V2RbCsN4 in F-43m, no. 216 was studied in TM, where its cell volume per atom equals 18 Å^3/atom.
Within LDA, InV2 in I4/mmm, no. 139 (-2% equibiaxial strain in (001)) is found to have a cell volume per atom of 15 Å^3/atom.
WMoN2 in P3m1 was studied in MS-PBEl, where its cell volume per atom equals 12 Å^3/atom.
Within r²SCAN, Li2YInSeS3 in Pm is found to have a cell volume per atom of 20 Å^3/atom.